Computed values

BaVF6 (R-3), (11-20) surface, 7.4 Å film
functional: r2SCAN
net magnetization: 0.12 μ_B/atom